First-principles data

Zn2STe [P-4m2], +1.6% uniaxial strain along [001]
functional: PET-OMAD-S+D3(BJ) (machine-learned potential)
cell volume per atom: 22.7 Å3/atom

PbGe2Te3 [Cm, No. 8]
functional: DFT (r2SCAN)
calculated minimum vertical band gap: 1.057 eV

Rb3ScBr6 [R-3, No. 148]
functional: SevenNet-0 (machine-learned potential)
cell volume per atom: 39.8 Å3/atom

Rb4HgP2 [R-3m, No. 166]
functional: HISS
lowest ω_opt(Γ) (< 0 if imaginary): 39.63 1/cm

SrMgS2O8 [R-3, No. 148], +1.5% biaxial strain in the (0001) plane
functional: hybrid DFT (HSE06)
unit-cell parameter a: 4.880 Å
lattice constant c: 21.29 Å
mass per unit volume: 3.449 g/cm3
mean NN distance: 1.639 Å
minimum first-shell coordination distance d_min of O: 1.472 Å
largest O–ligand distance in the first coordination shell: 1.478 Å

In5P2As3 [Imm2, No. 44]
functional: DFT (r2SCAN)
cell volume per atom: 27.4 Å3/atom

CdMg2S2Se [R3m], at 4 GPa
functional: PET-OMat-S+D3(BJ) (machine-learned potential)
cell volume per atom: 22.8 Å3/atom

CoMn [R-3m, No. 166]
functional: r²SCAN+rVV10
average DOS within approximately ±0.2 eV of the Fermi level: 1.532 states/eV per atom
average Fermi velocity: 2.681 10⁵ m/s

cubic SnO2 [Pa-3, No. 205], +2.25% shear strain between [110] and [001]
functional: DFT-PBEsol
strain energy per atom: 1.938 meV/atom
shearing stress: 2.475 GPa

WFe2Ni [P4/mmm], at 5 GPa
functional: DFT (r2SCAN)
remark: without LO-TO splitting
highest optical phonon frequency at Γ: 289 1/cm

Ba2GeSe4 [Ama2, No. 40], -2.4% biaxial strain in the (001) plane
functional: PET-OMAD-S (machine-learned potential)
strain energy per atom: 4.252 meV/atom
⟨σ_∥⟩ (tension positive): -0.931 GPa

Ge3Si [P3m1]
functional: DFT (r2SCAN)
unit-cell parameter a: 3.949 Å
lattice constant c: 6.526 Å
mass per unit volume: 4.635 g/cm3
mean NN distance: 2.419 Å

TiPd7 [I4/mmm, No. 139], -1.2% biaxial strain in the (100) plane
functional: PET-OMAD-S (machine-learned potential)
lowest ω_opt(Γ) (< 0 if imaginary): 105.6 1/cm

HfRh2Cu [P4/mmm]
functional: MACE-MPA-0 (machine-learned potential)
cell volume per atom: 14.9 Å3/atom

YAuSe2 [R-3m, No. 166]
functional: SCAN+rVV10
E_form: -1.26 eV/atom

Sb4GaNAs4 [I-4]
functional: DFT-PBEsol
average DOS within approximately ±0.2 eV of the Fermi level: 0.223 states/eV per atom

Ga2AlSbAs2 [Cm, No. 8]
functional: DFT-PBEsol
hole conductivity effective mass (directional harmonic mean): 0.097 m_e
arithmetic mean of the Voigt and Reuss shear moduli: 37.24 GPa
modulus of elasticity (Hill average): 93.39 GPa
Hill-averaged Poisson ratio: 0.254
Vickers hardness (empirical model): 5.623 GPa

Sn2Sc2Se5 [P-3m1, No. 164]
functional: DFT (LDA)
E_form: -1.08 eV/atom

Hf4AgZn [P4/mmm]
functional: DFT-PBEsol
cell volume per atom: 19.5 Å3/atom

L12 Pt3Sn
functional: DFT (r2SCAN)
average DOS within approximately ±0.4 eV of the Fermi level: 0.316 states/eV per atom
maximum zone-centre phonon frequency ω_max of the modelled cell: 178.4 1/cm

Al5N2As3 [Cm, No. 8]
functional: DFT (r2SCAN)
cell volume per atom: 16.8 Å3/atom

SrPdAs [P6_3/mmc, No. 194]
functional: MS-B86bl
calculated VBM–CBM gap: 0.00 eV

TaRuNiAl [F-43m, No. 216]
functional: hybrid DFT (HSE06)
average Fermi velocity: 4.618 10⁵ m/s
single-crystal elastic constant C11: 210.3 GPa
single-crystal elastic constant C12: 241.0 GPa
single-crystal elastic constant C44: 110.3 GPa

Zn4AuCu [P4/mmm, No. 123], on the lattice of Pd4AuCu
functional: DFT (r2SCAN)
mean NN distance: 2.686 Å
average Zn-site bond length (12 nearest neighbors): 2.758 Å